Simulation summary

compound & system & theory & remark & result \\
\hline
a-Si$_3$N$_4$ with an areal density of 4.3 per nm² for NH$_2$ and 4.3 per nm² for NH & reaction Ru(dmbd)(CO)3 → RuC9H10O3(NH2)* (in which the surface's Si-N bond parts, with what it took from the surface in brackets; Ru(dmbd)(CO)3 = tricarbonyl(2,3-dimethylbutadiene)ruthenium) at a full inhibitor layer of acetylacetone (enol) (bound by Hacac + NH2* → C5H7O2* + NH3; 3.4 per nm²), less one molecule per cell,, surface cell area 1.16 nm², p = 10 Pa & transition-state theory on HSE06-D3(BJ)//r²SCAN+rVV10 & not checked against measurements; its edge-sharing tetrahedra may be unusually reactive; one patch of a glass that a learned potential made; the slab has a lower form; with estimated vibrations & log10 of the forward rate constant from the adsorbed state (s⁻¹) at 250 °C -6.1 \\
amorphous SiO2 with 4.1 OH per nm² & reaction Ru(tmm)(CO)3 → Ru(tmm)(CO)2* + CO (Ru(tmm)(CO)3 = tricarbonyl(trimethylenemethane)ruthenium) at a full inhibitor layer of butyl(dimethylamino)dimethylsilane (bound by SiMe2(nBu)(NMe2) + H* → SiC6H15* + C2H7N; 2.1 per nm²), less one molecule per cell,, 1.45 nm² cell, gas at 10 Pa & transition-state theory on ωB97M-V//r²SCAN+rVV10 & not checked against measurements; one patch of a glass that a learned potential made; the slab has a lower form; with estimated vibrations & log10 of the forward rate constant from the adsorbed state (s⁻¹) at 250 °C -4.9 \\
amorphous HfO$_2$ with 6.7×10¹⁴ OH/cm² & reaction [C4H9O3P]H* + MoO2Cl2 → [C4H9O3P]MoOCl2(OH)* at a full inhibitor layer of butylphosphonic acid (bound by BuPO3H2 + OH* → PC4H10O3* + H2O; 3.3 per nm²), less one molecule per cell,, surface cell area 1.19 nm², p = 10 Pa & transition-state theory on optB88-vdW//r²SCAN+rVV10 & not checked against measurements; one patch of a glass that a learned potential made; with estimated vibrations & log10 of the forward rate constant from the adsorbed state (s⁻¹) at 400 °C 2.9 \\
amorphous Al$_2$O$_3$ with 7.2×10¹⁴ OH/cm² & reaction O-H* + Mo(MeCp)(CO)2(NO) → O-Mo(CO)2(NO)* + MeCpH (Mo(MeCp)(CO)2(NO) = dicarbonyl(methylcyclopentadienyl)(nitrosyl)molybdenum) at a full inhibitor layer of bis(dimethylamino)dimethylsilane (bound by SiMe2(NMe2)2 + H* → SiC4H12N* + C2H7N; 1.8 per nm²), less one molecule per cell,, surface cell area 1.11 nm², p = 10 Pa & transition-state theory on HSE06-D3(BJ)//r²SCAN+rVV10 & not checked against measurements; one patch of a glass that a learned potential made; the slab has a lower form; with estimated vibrations & log10 of the forward rate constant from the adsorbed state (s⁻¹) at 250 °C -1.9 \\